Crystal & Space group & System & Functional & Result \\
\hline
HfPbO4 & P-4m2 & at 5 GPa & HSE06@PBE & theoretical bandgap energy 1.74 eV \\
Sc3InN4 & C2/m & +2% biaxial strain in the (001) plane, other dimensions held & SevenNet-0 (machine-learned potential) & elastic strain energy 12.48 meV atom⁻¹; ⟨σ$_{∥}$⟩ (tension positive) 8.153 GPa \\